First-principles data

Q: What does revTPSS give for rock-salt RbF (space group Fm-3m, no. 225)?
A: The sound velocity, longitudinal is 3.37 km/s, the shear-wave speed is 1.92 km/s and the Debye temperature T_D is 221 K.
In experiments on it, the longitudinal speed of sound is 3.42 km/s (rock salt, polycrystal), the transverse speed of sound is 1.82 km/s (rock salt, polycrystal) and the Debye temperature is 216 K (NaCl structure, 298 K, from Debye-Waller factors, X-ray/neutron diffraction or Mossbauer).